Computed values

With PBEsol on r2SCAN geometries, we obtain for gallium in place of an titanium atom in amorphous TiB2 (avg. over sites) (remark: not checked against measurements; a learned potential made the glass; some hops differ from the host atom's; sites were chosen for an easy hop of the host's atom) a binding energy with an adjacent titanium vacancy, positive when binding is favorable of 0.22 eV.
Calculations on ruthenium in place of an titanium atom in amorphous Ti47N33O20 (avg. over sites) with RPBE on r2SCAN geometries (remark: not checked against measurements; a learned potential made the glass; sites were chosen for an easy hop of the host's atom) yield a binding energy with an adjacent titanium vacancy, positive when binding is favorable of -0.30 eV and a vacancy-mechanism activation energy referenced to Ti self-diffusion, ΔEm − Eb with Eb positive for attraction of 0.24 eV.
Calculations on silicon in place of an titanium atom in amorphous TiSi (avg. over sites) with PBEsol on r2SCAN geometries (remark: not checked against measurements; a learned potential made the glass; some hops differ from the host atom's; only 2 sites gave a value; sites were chosen for an easy hop of the host's atom) yield a binding energy with an adjacent titanium vacancy, positive when binding is favorable of -0.31 eV and a vacancy-mechanism activation energy referenced to Ti self-diffusion, ΔEm − Eb with Eb positive for attraction of -0.40 eV.